First-principles data

Sr$_8$As$_5$I (space group I$\bar{4}$, no. 82) / r2SCAN+rVV10 / electric field gradient (EFG) V$_{zz}$ at iodine nuclei: 2.60 ×10²¹ V/m² / asymmetry parameter of the electric field gradient at I: 0.00 / modulus of the iodine nuclear quadrupole coupling e²Qq/h: 43.3 MHz / frequency of the uppermost I NQR line: 13.0 MHz